| crystal | symmetry | system | method | remark | mean transverse normal strain [%] |
|---|---|---|---|---|---|
| hexagonal KYAg$_{10}$ | P6/mmm | -1.6% uniaxial strain parallel to [1$\bar{1}$00] | DFT-PBEsol | - | 0.563 |
| rhombohedral PdAu | R$\bar{3}$m | +1.2% uniaxial strain parallel to [1$\bar{1}$00] | DFT-PBE | - | -0.456 |
| rhombohedral Li$_2$TaNbO$_6$ | R3 | -3% uniaxial strain parallel to [11$\bar{2}$0] | DFT-PBEsol | - | 0.705 |
| TiHfCN | R3m | +1.2% uniaxial strain along [0001] | DFT-PBE | - | -0.253 |
| RhCo2 | P-6m2 | -2% uniaxial strain along [0001] | DFT-PBE | - | 0.485 |
| tetragonal CuGaSe$_2$ | P4/mmm | +1.5% uniaxial strain parallel to [001] | DFT-PBEsol | doubtful | -0.292 |
| rhombohedral PbSi$_4$C$_5$ | R3m | +1% uniaxial strain parallel to [0001] | DFT-PBE | - | -0.121 |
| tetragonal Ba$_2$HfZrO$_6$ | P4/mmm | -1% uniaxial strain parallel to [110] | DFT-PBEsol | - | 0.263 |
| RuRhCo8 | P3m1 | +1% uniaxial strain along [11-20] | DFT-PBE | - | -0.287 |
| hexagonal NdFeNi$_4$ | P$\bar{6}$m2 | -2.4% uniaxial strain parallel to [0001] | DFT-PBEsol | - | 1.047 |
| trigonal Y$_3$Sc$_2$AlN$_6$ | P3m1 | +1.2% uniaxial strain parallel to [11$\bar{2}$0] | DFT-PBE | - | -0.288 |
| VNbO4 | I-4m2 | -2.25% uniaxial strain along [001] | DFT-PBE | - | 0.589 |
| rhombohedral PbTiO$_3$ | R3m | +2% uniaxial strain parallel to [0001] | DFT-PBEsol | - | -0.308 |
| Sb2MnFeO6 | R3 | +1% uniaxial strain along [0001] | DFT-PBEsol | - | -0.068 |
| alpha-GeSe | Pnma | -1.5% uniaxial strain along [001] | r2SCAN+rVV10 | - | 0.412 |
| Ba2SrTi3O9 | P3m1 | -2% uniaxial strain along [1-100] | DFT-PBE | - | 0.651 |
| W4S7Te | P3m1 | +1.5% uniaxial strain along [11-20] | PBE+D3(BJ) | - | -0.255 |
| anatase-type ZrO2 | I41/amd | -0.75% uniaxial strain along [001] | DFT-PBEsol | - | 0.243 |
| NbW3S7Se | P3m1 | +1.6% uniaxial strain along [11-20] | r2SCAN+D3(BJ) | - | -0.313 |
| 3R-CuRhO$_2$ | - | -0.8% uniaxial strain parallel to [1$\bar{1}$00] | DFT-r2SCAN | - | 0.223 |
| rhombohedral InGaZnO$_4$ | R3m | +3% uniaxial strain parallel to [0001] | DFT-PBEsol | - | -0.876 |
| hexagonal close-packed Zn | - | +1% uniaxial strain parallel to [0001] | DFT-PBEsol | - | -0.082 |
| HfZrS2Se2 | P-3m1 | +3% uniaxial strain along [1-100] | PBE+D3(BJ) | - | -0.518 |
| zhangpeishanite (BaFCl) | - | +1% uniaxial strain parallel to [110] | DFT-PBE | - | -0.306 |